DFT results

Ac3AlO6 (space group Cmc21); HSE06; net moment 0.00 μB per atom
FeCo₆Ge₃ (space group P2₁/m); r²SCAN; net moment 1.16 μB per atom
Sc₃SiB₆ (space group Pmma); PBEsol; net moment 0.00 μB per atom
Ca₇H₁₂F₂ (space group C2/m); r²SCAN; net moment 0.00 μB per atom
Cs₅BiTaO₃ (space group Cmc2₁); r2SCAN+rVV10; net moment 0.00 μB per atom
Bi₄GeS₇ (space group P2₁/m); vdW-DF-cx; net moment 0.00 μB per atom
Li4Ta4O9 (space group P-31m); r²SCAN; net moment 0.00 μB per atom
Te₄O₉ (space group R3̄); r2SCAN+D4; net moment 0.00 μB per atom